Computed values

Er substituting for Sb (Er_Sb) in antimonselite (Sb₂Se₃) (Wyckoff position 4c, 6-fold coordinated by Se, mean distance 2.95 Å, elemental reservoirs) was studied in rev-vdW-DF2 with HSE06 band edges (remark: the guest's 4f shell is frozen; not checked against measurements), where its defect formation energy at mid-gap equals -3.77 eV and its equilibrium charge state for a mid-gap Fermi level equals 0.00 e. EtCp + O → cyclo[C(CHCH₃)CHCHCHCH] + OH (all species adsorbed on Ir(211)) was studied in harmonic transition-state theory on rev-vdW-DF2 (remark: this method missed its lab check on barriers), where its log₁₀(k_1/s⁻¹), forward step, per site with θ = 1 for each adsorbed reactant, T = 200 °C equals -3.1, its log₁₀(k_1/s⁻¹), forward step, per site with θ = 1 for each adsorbed reactant, T = 300 °C equals -0.3, its log₁₀(k_1/s⁻¹), forward step, per site with θ = 1 for each adsorbed reactant, T = 400 °C equals 1.7 and its log10 of the reverse rate constant in s⁻¹ at 300 °C, per site at unit coverages equals -2.4.